Computed values

Task: estimate the hybrid DFT (HSE06) result for rhombohedral PZO in R3c, no. 161.
Answer: calculated bandgap 4.13 eV

Q: What does r2SCANh give for VReO6 in P1, no. 1?
A: The calculated bandgap is 2.29 eV.

Task: estimate the hybrid DFT (HSE06) result for Ba2PbO3 in Cm, no. 8.
Answer: calculated bandgap 3.44 eV

Q: What does G0W0 with spin-orbit coupling give for Ca2ScNbO6 in R3, no. 146?
A: The calculated bandgap is 5.71 eV.

Q: What does DFT (r2SCAN) give for La4Mg2Be3Si5 in Amm2, no. 38?
A: The calculated bandgap is 0.00 eV.

Task: estimate the r2SCAN+rVV10 result for RbGaSi2Te6 in P1, no. 1.
Answer: calculated bandgap 1.73 eV

Q: What does DD-r2SCANH with spin-orbit coupling give for double perovskite barium indium tantalate?
A: The calculated bandgap is 6.76 eV.

Task: estimate the DFT (r2SCAN) result for W(NH3)O3 in Cm, no. 8.
Answer: calculated bandgap 2.10 eV

Q: What does DFT (r2SCAN) give for Bi2HfWO8 in C2, no. 5?
A: The calculated bandgap is 3.39 eV.

Q: What does hybrid DFT (HSE06) give for potassium tetrachlorogallate in Pnna, no. 52?
A: The calculated bandgap is 5.94 eV.

Q: What does DFT (PBE) give for ThRuAu in P4/nmm?
A: The calculated bandgap is 0.00 eV.

Task: estimate the hybrid DFT (HSE06) result for calcium chloride iodide in Pmn21, no. 31.
Answer: calculated bandgap 4.99 eV